DFT results

formula, space group, functional, result
Cu2Sc3Mg, P4/mmm, DFT-r2SCAN, calculated density 4.122 g/cc; average nearest-neighbor distance 2.853 angstrom; unit-cell edge length a 3.250 angstrom; lattice constant c 10.92 angstrom; mean bond length between the Cu site and its 8 nearest neighbours 2.799 angstrom
ZnHfNbC, P2/m, DFT-r2SCAN, calculated density 9.527 g/cc; average nearest-neighbor distance 2.368 angstrom; unit-cell edge length a 5.527 angstrom; b 3.196 angstrom; lattice constant c 7.126 angstrom; conventional unit-cell parameter β 105.0 °